Calculated properties

| Formula | Case | Functional | Remark | NQCC C_Q for Ga-71 [MHz] | η$_{Q}$ |
|---|---|---|---|---|---|
| low-density amorphous InGaZnO$_{4}$ (5.24 g/cm³) | Ga atom (bonded to 4 O; 3.18 Å from the defect) at interstitial H (charge +1; as a hydroxyl; nearest metals Zn at 2.4 Å, In at 2.6 Å, In at 2.9 Å, In at 3.1 Å and Ga at 3.2 Å) | DFT-r2SCAN | such values missed their lab check; a learned potential made the glass; the sign means little, as η is near 1 | 13.8 | 0.95 |